| compound | case | method | remark | result |
|---|---|---|---|---|
| amorphous InGaZnO₄ with a low mass density of 4.75 g cm⁻³ | O atom (neighbours Ga at 1.84 Å (which has 4 O), In at 2.10 Å (4 O), In at 2.15 Å (6 O); 2.65 Å from the defect) at an O vacancy (charge 0; the missing O was bonded to 1 In, 1 Ga and 2 Zn; nearest metals Zn at 2.1 Å, Ga at 2.2 Å, In at 2.3 Å, Zn at 2.4 Å and Zn at 3.0 Å) | r2SCAN ΔSCF | not checked against measurements; a learned potential made the glass | O 1s core-level shift (CLS) from the mean O binding energy in the pristine film 0.09 eV |
| H₂O(ads) on dehydrated amorphous SiO₂, 1.4 free OH per 100 Å², strained Si exposed | molecular adsorption, coverage 0.69 nm⁻² | CCSD(T)-corrected RPA+rSE//r2SCAN+rVV10 | this method missed its lab check; one small patch, and a learned potential made the glass; the surface is metastable, as it has a lower form; at best metastable, as a reacted form is lower in r2SCAN+rVV10 | energy of adsorption, negative when adsorption is favorable -1.03 eV |